r2SCAN run on Ir2InB (Imm2) finished: imaginary part of the dielectric constant due to interband transitions at 3 eV = 12, imaginary part of the dielectric constant due to interband transitions at 5 eV = 12
r2SCAN run on PdPtCu2 (Fm-3m, no. 225) finished: imaginary part of the dielectric constant due to interband transitions at 0.5 eV = 45, imaginary part of the dielectric constant due to interband transitions at 0.75 eV = 31, imaginary part of the dielectric constant due to interband transitions at 1 eV = 23, imaginary part of the dielectric constant due to interband transitions at 1.25 eV = 24, imaginary part of the dielectric constant due to interband transitions at 1.5 eV = 23, imaginary part of the dielectric constant due to interband transitions at 2 eV = 20
r2SCAN run on Y2Ag2Au (I4/mmm, no. 139) finished: imaginary part of the dielectric constant due to interband transitions at 3 eV = 9.5, imaginary part of the dielectric constant due to interband transitions at 5 eV = 6.6
r2SCAN run on NiRhSn2 (Pnnm, no. 58) finished: imaginary part of the dielectric constant due to interband transitions at 0.5 eV = 79, imaginary part of the dielectric constant due to interband transitions at 0.75 eV = 29, imaginary part of the dielectric constant due to interband transitions at 1 eV = 29, imaginary part of the dielectric constant due to interband transitions at 1.25 eV = 22, imaginary part of the dielectric constant due to interband transitions at 1.5 eV = 17, imaginary part of the dielectric constant due to interband transitions at 2 eV = 11
r2SCAN run on HfTa2N (P4/nmm, no. 129) finished: imaginary part of the dielectric constant due to interband transitions at 3 eV = 10, imaginary part of the dielectric constant due to interband transitions at 5 eV = 9.3
r2SCAN run on Sc4GeS2 (Cmcm) finished: imaginary part of the dielectric constant due to interband transitions at 3 eV = 9.3, imaginary part of the dielectric constant due to interband transitions at 5 eV = 7.0
r2SCAN run on ZrNi4Zn3 (Pmma, no. 51) finished: imaginary part of the dielectric constant due to interband transitions at 3 eV = 16, imaginary part of the dielectric constant due to interband transitions at 5 eV = 7.6
r2SCAN run on La2Ir4AlGe3 (P-4m2) finished: imaginary part of the dielectric constant due to interband transitions at 0.5 eV = 34, imaginary part of the dielectric constant due to interband transitions at 0.75 eV = 43, imaginary part of the dielectric constant due to interband transitions at 1 eV = 30, imaginary part of the dielectric constant due to interband transitions at 1.25 eV = 25, imaginary part of the dielectric constant due to interband transitions at 1.5 eV = 21, imaginary part of the dielectric constant due to interband transitions at 2 eV = 14